Computed values

Calculations on AlP (P63) with r²SCAN yield an ε$_{elec}$ from r2SCAN of 7.19. Experimentally, AlP (F-43m) has an electronic permittivity of 7.54.

Calculations on the (012) surface of BiMnSbSeS3 (Cmc21) with r2SCAN+rVV10 (remark: may be polar) yield a surface formation energy of 0.5 J m⁻².

With r²SCAN, we obtain for the (100) surface of Cu4Mg4NiO9 (Imm2) a surface formation energy of 1.9 J m⁻².

With r2SCAN+rVV10, we obtain for the (100) surface of TaSeS (Pnma) a surface formation energy of 0.2 J m⁻².